Simulation summary

Crystal, Space group, Case, Method, Result
BaIn₂O₄, "P2₁/m, monoclinic", (100) in-plane biaxial strain of +0.8%, SevenNet-0 (machine-learned potential), total energy per atom referenced to zero strain 1.098 meV per atom; mean biaxial stress (tension positive) 1.327 GPa
F₆MnTi, "P-1, triclinic", -, GGA-PBEsol, computed electronic band gap 1.15 eV